{"formula": "rhombohedral In2GaAlO6", "sg": "R3, No. 146", "xc": "PBEsol", "second-order elastic constant C33 [GPa]": 276.0, "second-order elastic constant C44 [GPa]": 75.35, "Voigt-Reuss-Hill Poisson ratio ν_VRH": 0.314, "speed of sound (longitudinal, polycrystalline) [km/s]": 6.885, "aggregate shear-wave velocity V_S [km/s]": 3.583, "Debye temperature from elastic constants [K]": 538.6}
{"formula": "trigonal TlGaSSe", "sg": "P-3m1, No. 164", "xc": "PBE+D3(BJ)", "V/N [Å3/atom]": 25.7}
{"formula": "PbSnO2", "sg": "P4mm", "case": "+3.6% biaxial strain in the (001) plane", "xc": "GW (G₀W₀@LDA)", "calculated smallest valence-to-conduction band gap at the same k-point [eV]": 2.598}
{"formula": "monoclinic HgIn2As2Br2", "sg": "C2, No. 5", "case": "+1.12% shear strain between [001] and [010]", "xc": "PW91", "m_e* [m_e]": 0.23}
{"formula": "tetragonal KLi3H8N4", "sg": "I-4, No. 82", "xc": "LDA", "m_e* [m_e]": 0.54}
{"formula": "Cu2ScAlO4", "sg": "C2/m", "xc": "PBEsol+U", "m_e* [m_e]": 0.60}
{"formula": "orthorhombic Nb4AsP3", "sg": "Pmm2, No. 25", "case": "+2% biaxial strain in the (001) plane, other dimensions held", "xc": "PET-OMat-S (machine-learned potential)", "energy relative to the unstrained structure [meV per atom]": 17.62, "half-trace of the in-plane stress tensor (compression negative) [GPa]": 8.079}
{"formula": "tetragonal K2PdF4", "sg": "I4/mmm, No. 139", "case": "-2% biaxial strain in the (001) plane", "xc": "PET-OMat-S (machine-learned potential)", "V/N [Å3/atom]": 17.3}